We ran PBE on an As substitutional on Se (As<sub>Se</sub>) (next to 3 W) in ordered W<sub>0.5</sub>Mo<sub>0.5</sub>SeTe (P3m1) (with 25% arsenic) (remark: doubtful: the moment doesn't fit the electron count, so bands are partly filled on this k-mesh) and found that its total spin magnetic moment of the cell is 0.567 μB and its maximum local spin moment is 0.343 μB. We ran r²SCAN+rVV10 on the neutral N vacancy (V<sub>N</sub>) (site 1 of 5) in Al<sub>2</sub>B<sub>3</sub>N<sub>5</sub> (Cm) (supercell of 30 atoms) and found that its total spin magnetic moment of the cell is 1 μB and its maximum local spin moment is 0.166 μB. We ran PBEsol on a Cu substitutional on Zn (Cu<sub>Zn</sub>) (site 2 of 2) in MgCd<sub>3</sub>Zn<sub>2</sub>O<sub>6</sub> (P3m1) (with 25% copper) (remark: doubtful: the moment doesn't fit the electron count, so bands are partly filled on this k-mesh) and found that its total spin magnetic moment of the cell is 0.811 μB and its maximum local spin moment is 0.456 μB. We ran LDA on the neutral Al vacancy (V<sub>Al</sub>) (site 2 of 2) in ordered Ga<sub>0.6</sub>Al<sub>0.4</sub>N (R3m) (supercell of 40 atoms) (remark: doubtful: the moment doesn't fit the electron count, so bands are partly filled on this k-mesh) and found that its total spin magnetic moment of the cell is 1.876 μB and its maximum local spin moment is 0.634 μB. We ran PBE on a neutral Li-on-Na antisite defect (Li<sub>Na</sub>) in Na<sub>4</sub>Li<sub>2</sub>MnCl<sub>8</sub> (I4/mmm) (supercell of 30 atoms) and found that its total spin magnetic moment of the cell is 10 μB and its maximum local spin moment is 4.376 μB. When S substituting for P (site 1 of 3) in Al4P3Sb (R3m) (1 in 12) is calculated with r2SCAN (remark: doubtful), the total spin magnetic moment of the cell is 0.225 μB and the maximum local spin moment is 0.007 μB. When the neutral Cl vacancy (V<sub>Cl</sub>) in ordered NaCl<sub>0.5</sub>Br<sub>0.5</sub> (R-3m) (supercell of 28 atoms) is calculated with PBEsol, the total spin magnetic moment of the cell is 1 μB and the maximum local spin moment is 0.012 μB. We ran r2SCAN on the neutral N vacancy (V<sub>N</sub>) (site 4 of 6) in InGa<sub>3</sub>Al<sub>2</sub>N<sub>6</sub> (P3m1) (supercell of 36 atoms) (remark: doubtful) and found that its total spin magnetic moment of the cell is 0.125 μB and its maximum local spin moment is 0.019 μB. We ran LDA on a neutral H interstitial (H<sub>i</sub>) in Si<sub>3</sub>Ge<sub>2</sub>Sn (P3m1) (biaxial ε<sub>∥</sub> = +1%, (0001) plane in the ordered lattice's basis, cell size 24 atoms) (remark: doubtful) and found that its total spin magnetic moment of the cell is 0.006 μB and its maximum local spin moment is 0.000 μB. We ran LAK on the neutral N vacancy (V<sub>N</sub>) (site 1 of 8) in ordered Ge<sub>0.5</sub>Si<sub>2.5</sub>N<sub>4</sub> (Pm) (supercell of 28 atoms) and found that its total spin magnetic moment of the cell is 1 μB and its maximum local spin moment is 0.245 μB. We ran PBEsol+U on a N substitutional on O (N<sub>O</sub>) (next to 1 Si and 1 Ti) in TiSiO<sub>4</sub> (P321) (with 4.17% nitrogen) and found that its total spin magnetic moment of the cell is 1 μB and its maximum local spin moment is 0.810 μB. We ran r2SCAN on a neutral Al-on-P antisite defect (Al<sub>P</sub>) (next to 2 Al and 2 Ga) in GaAl<sub>5</sub>AsP<sub>5</sub> (Pmm2) (supercell of 24 atoms) (remark: doubtful: the moment doesn't fit the electron count, so bands are partly filled on this k-mesh) and found that its total spin magnetic moment of the cell is 1.333 μB and its maximum local spin moment is 0.137 μB. We ran r2SCAN on the neutral Si vacancy (V<sub>Si</sub>) (site 1 of 2) in ordered Sn<sub>0.25</sub>Si<sub>0.75</sub>O<sub>2</sub> (Immm) (supercell of 48 atoms) and found that its total spin magnetic moment of the cell is 3.926 μB and its maximum local spin moment is 0.405 μB. When a C substitutional on P (C<sub>P</sub>) in BP (R3m) (1-in-25 replacement) is calculated with r²SCAN+rVV10 (remark: doubtful), the total spin magnetic moment of the cell is 0.500 μB and the maximum local spin moment is 0.021 μB. We ran PBEsol on a Mn substitutional on Li (Mn<sub>Li</sub>) in CsLi<sub>2</sub>Cl<sub>3</sub> (Cmcm) (1-in-8 replacement) and found that its total spin magnetic moment of the cell is 4 μB and its maximum local spin moment is 3.599 μB. We ran PBEsol on a C substitutional on N (C<sub>N</sub>) (next to 3 Ge) in Zr<sub>3</sub>Ge<sub>3</sub>N<sub>8</sub> (R3) (1-in-16 replacement) and found that its total spin magnetic moment of the cell is 1 μB and its maximum local spin moment is 0.257 μB. When the neutral Sn vacancy (V<sub>Sn</sub>) (site 1 of 2) in LiSbSn<sub>2</sub>O<sub>6</sub> (R3) (supercell of 30 atoms) is calculated with PBE (remark: doubtful), the total spin magnetic moment of the cell is 0.125 μB and the maximum local spin moment is 0.033 μB. When a neutral Li vacancy (site 2 of 2) in Li2CuMoWO8 (P1) (26-atom cell) is calculated with r²SCAN+rVV10, the total spin magnetic moment of the cell is 3 μB and the maximum local spin moment is 0.927 μB. We ran PBE on N substituting for O in stishovite (SiO2) (P42/mnm) (1 in 16) and found that its total spin magnetic moment of the cell is 1 μB and its maximum local spin moment is 0.556 μB. We ran mBJ on an In substitutional on Fe (In<sub>Fe</sub>) in CaMgFeH<sub>6</sub> (F-43m) (1-in-4 replacement) (remark: doubtful) and found that its total spin magnetic moment of the cell is 0.993 μB and its maximum local spin moment is 0.256 μB. When the neutral Ga vacancy (V<sub>Ga</sub>) in ordered Sc<sub>0.8</sub>Ga<sub>0.2</sub>N (R-3m) (supercell of 40 atoms) is calculated with LDA (remark: doubtful: the moment doesn't fit the electron count, so bands are partly filled on this k-mesh), the total spin magnetic moment of the cell is 1.133 μB and the maximum local spin moment is 0.113 μB. When a neutral C-on-S antisite in CoC2N2S2 (C2/m) (28-atom cell) is calculated with PBE, the total spin magnetic moment of the cell is 4 μB and the maximum local spin moment is 1.449 μB. We ran PBE on Pb substituting for Sc in ScZnInO4 (R3m) (1 in 4) (remark: doubtful) and found that its total spin magnetic moment of the cell is 0.122 μB and its maximum local spin moment is 0.029 μB. When a N substitutional on O (N<sub>O</sub>) (site 1 of 8) in ordered Mg<sub>0.5</sub>Zn<sub>0.5</sub>O (P3m1) (with 12.5% nitrogen) is calculated with r2SCAN (remark: doubtful: the moment doesn't fit the electron count, so bands are partly filled on this k-mesh), the total spin magnetic moment of the cell is 0.744 μB and the maximum local spin moment is 0.429 μB. When a Pb substitutional on In (Pb<sub>In</sub>) (site 1 of 2) in ordered In<sub>0.5</sub>Ga<sub>0.5</sub>S<sub>0.25</sub>Se<sub>0.75</sub> (P3m1) (with 12.5% lead) is calculated with PW91 (remark: doubtful: the moment doesn't fit the electron count, so bands are partly filled on this k-mesh), the total spin magnetic moment of the cell is 0.666 μB and the maximum local spin moment is 0.070 μB. When the neutral Al vacancy (V<sub>Al</sub>) (4-fold site) in Al<sub>2</sub>CS (Cm) (biaxial ε<sub>∥</sub> = -1.6%, (11-20) plane in the ordered lattice's basis, cell size 32 atoms) is calculated with LDA, the total spin magnetic moment of the cell is 0.925 μB and the maximum local spin moment is 0.323 μB. When the neutral P vacancy (V<sub>P</sub>) in AlP (Imm2) (-1% biaxial strain in the (110) plane, 32-atom supercell) is calculated with PBEsol, the total spin magnetic moment of the cell is 0.998 μB and the maximum local spin moment is 0.066 μB. We ran LAK on a neutral Si vacancy (4-fold site) in Ge2SiN4 (R3m) (28-atom cell) and found that its total spin magnetic moment of the cell is 4 μB and its maximum local spin moment is 0.727 μB. When the neutral Al vacancy (V<sub>Al</sub>) in cubic AlF<sub>3</sub> (supercell of 32 atoms) is calculated with r2SCAN, the total spin magnetic moment of the cell is 3 μB and the maximum local spin moment is 0.411 μB. When an I substitutional on Se (I<sub>Se</sub>) (next to 3 Mo) in MoCrS<sub>2</sub>Se<sub>2</sub> (P3m1) (with 25% iodine) is calculated with PBE (remark: doubtful), the total spin magnetic moment of the cell is 0.225 μB and the maximum local spin moment is 0.118 μB. When a neutral Sb vacancy (next to 3 Ga and 1 In) in In2GaSbAs2 (P3m1) (36-atom cell) is calculated with r2SCAN (remark: doubtful), the total spin magnetic moment of the cell is 1 μB. When a Ta substitutional on Hf (Ta<sub>Hf</sub>) in HfS<sub>3</sub> (P2<sub>1</sub>/m) (+1.5% biaxial strain in the (001) plane, 1/8 doping) is calculated with PBE+D3(BJ) (remark: doubtful: the moment doesn't fit the electron count, so bands are partly filled on this k-mesh), the total spin magnetic moment of the cell is 0.776 μB and the maximum local spin moment is 0.305 μB.